Calculated properties

Na replacing Ga in monoclinic gallium(III) oxide (in its lowest form at each charge) was studied in HSEsol (remark: the supercell may bias an open shell's anisotropy; not checked against measurements), where its lowest of the three principal elastic dipole components, charge -1, Fermi level pinned to the VBM (positive = lattice dilation) equals 7.3 eV, its intermediate principal value of the elastic dipole tensor (positive = expansive) for charge state -1, Fermi level at the VBM equals 10.8 eV and its P_1 in the -1 charge state for E_F = E_v (elastic dipole principal values ordered P_1 ≥ P_2 ≥ P_3, positive for dilatation of the crystal) equals 12.3 eV. Within transition-state theory on r²SCAN+rVV10, the etch step (*O)SiF3 + HF(g) → *OH + SiF4(g) (HF breaking the last Si-O back bond) on α-cristobalite SiO2(101) at a single-silanol coverage of 4.9 groups/nm² (1.63 nm² cell) (remark: this method missed its lab check on barriers) is found to have a log10 of the elementary-step rate per free surface site in s⁻¹ from the gas at p = 1 Torr and T = 25 °C of -6.6, a log10 of the elementary-step rate per free surface site in s⁻¹ from the gas at p = 1 Torr and T = 250 °C of -2.9, a log10 of the elementary-step rate per free surface site in s⁻¹ from the gas at p = 1 Torr and T = 600 °C of -0.8, a log base 10 of the per-second reaction rate constant of the adsorbed species at 25 °C of -6.6, a log base 10 of the per-second reaction rate constant of the adsorbed species at 250 °C of 1.5 and a log base 10 of the per-second reaction rate constant of the adsorbed species at 600 °C of 5.8. Within HSE06 on r²SCAN+rVV10 geometries, Si-doped m-Hf0.5Zr0.5O2 (space group P21/c), 3.12 cat.% Si, with uncompensated O vacancies at 1.56% of O sites (stress-free, one quasi-random Zr16Hf15SiO63 cell) (remark: not checked against measurements) is found to have a relative energy with respect to the ferroelectric Pca2_1 phase of -49.4 meV per formula unit. Within r2SCAN, an O atom (bonded to 3 In and 1 Zn; 3.75 Å from the defect) at interstitial H (charge +1; as a hydroxyl; nearest metals In at 2.5 Å, In at 2.7 Å, In at 2.7 Å, Ga at 2.7 Å and Ga at 2.8 Å) in amorphous InGaZnO4 (remark: such values missed their lab check; a learned potential made the glass) is found to have a ¹⁷O quadrupolar coupling constant C_Q of -2.07 MHz and an EFG tensor asymmetry of 0.58. The reaction N-H* + Hf(MeCp)2Me(OMe) → N-Hf(MeCp)2Me* + MeOH (Hf(MeCp)2Me(OMe) = methoxo(methyl)bis(methylcyclopentadienyl)hafnium) at a full inhibitor layer of acetylacetone (enol) (bound by Hacac + NH2* → C5H7O2* + NH3; 3.4 per nm²) on a-Si3N4 with 4.3 NH2/nm² and 4.3 NH/nm² (1.16 nm² cell, gas at 10 Pa) was studied in transition-state theory on rev-vdW-DF2//r²SCAN+rVV10 (remark: not checked against measurements; from a constrained structure, not a true saddle; its edge-sharing tetrahedra may be unusually reactive; one patch of a glass that a learned potential made; the slab has a lower form; with estimated vibrations), where its log10 of the first-order rate constant for reaction of the adsorbed species, in s⁻¹, at 250 °C equals -72.8. Within harmonic transition-state theory on rev-vdW-DF2, N2H4* dissociation to NH2NH* + H* on Cl/Mo(110) with 8.9 Cl atoms/nm² (1.12 nm² cell) (remark: this method missed its lab check on clean surfaces' barriers; the layer rearranges into a higher form than its reference, and a lower one may exist; the barrier may be too high, as the path starts above the reactants' lowest state) is found to have a 200 °C forward rate constant, log10(k/s⁻¹) of 4.4, a 300 °C forward rate constant, log10(k/s⁻¹) of 6.0, a 400 °C forward rate constant, log10(k/s⁻¹) of 7.1 and a log10(k_rev/s⁻¹) at 300 °C, per site at unit coverages of 0.4. Within PBE0-D3(BJ)//ωB97X-D3(BJ), gaseous RuF(NH2) (name: amidofluororuthenium) (remark: not checked against measurements) is found to have a vertical ionisation energy (VIE) of 8.81 eV, an adiabatic ionisation potential (AIP) of 8.62 eV, an E(neutral) − E(anion) with both at the neutral equilibrium geometry of 1.34 eV, an adiabatic electron affinity EA_ad of 1.41 eV and a vertical electron detachment energy of the anion of 1.55 eV. Within HISS, H_i defect in amorphous In-Ga-Zn oxide, cation ratio In:Ga:Zn = 5:1:3 (168-atom sample no. 4, Fermi level at the conduction band minimum, against ½H2) (remark: a learned potential made the glass; the activation energy is too high, to judge by measurements) is found to have a combined formation (lowest) and long-range migration energy, E_f + E_b, in the +1 charge state of 0.49 eV. B replacing S in 2H-tungsten disulfide (P63/mmc) was studied in HSE06 (remark: not converged with the cell's size), where its (0/−1) acceptor level above the valence band equals 0.17 eV and its (0/−1) acceptor level below the conduction band equals 1.42 eV. the gas-phase reaction [In(OMe)]2 → 2 In(OMe) was studied in ωB97M-V//PBE0-D3(BJ) (remark: not checked against measurements), where its ΔH_diss at 298 K equals 157.3 kJ mol⁻¹, its reaction free energy at 298 K and 1 bar equals 107 kJ mol⁻¹, its reaction free energy at 500 K and 1 bar equals 72 kJ mol⁻¹ and its reaction free energy at 700 K and 1 bar equals 39 kJ mol⁻¹. Within ωB97X-D3(BJ), gaseous SiF3(NH3) (name: amminetrifluorosilicon) is found to have a largest ∠F–Si–N of 170 degrees. interstitial Pd in amorphous WN (relaxed from the largest voids, mean over sites) was studied in r2SCAN (remark: not checked against measurements; a learned potential made the glass; the glass settled further at some sites), where its E_sol (ref. bulk Pd) equals 0.87 eV. RhAl (CsCl prototype), Σ5 (310)[001] symmetric tilt GB, Cl on Al site (substitutional at an Al site 1.2 Å from the GB plane, one solute per 0.84 nm²) was studied in r2SCAN (remark: not checked against measurements), where its segregation energy from substitutional solution in the RhAl bulk (negative when the solute is bound) equals -1.47 eV. Ti_5 cluster adsorbed on Ti(0001) (unreacted with the surface) was studied in RPBE (remark: the same calculation in r2SCAN+rVV10 missed its lab check; the slab's magnetism may be an artefact; its magnetic state differs between methods), where its energy of the heaped or upright form less the flat-lying form equals 1.31 eV. wurtzite GaN alloyed with Mg and Mo at 6.25% and 2.08% of the cation sites, respectively (stress-free, one quasi-random Ga44Mg3MoN48 cell) was studied in r²SCAN+rVV10 (remark: not checked against measurements), where its unit-cell edge length a equals 3.194 Å and its c equals 5.184 Å. Within one-shot HSE06 on r²SCAN+rVV10 orbitals and geometries, a slab model of the orthorhombic Pbcn HfO2 (100) surface (free-standing, 5 cation layers) (indexed on a 4.9 × 5.7 × 5.2 Å cell, bare) (remark: not checked against measurements; the k-mesh can miss a band edge) is found to have an ionization energy averaged over both surfaces of 8.46 eV, an EA (average of both surfaces) of 2.87 eV and a calculated VBM–CBM gap (counting any surface states) of 5.59 eV.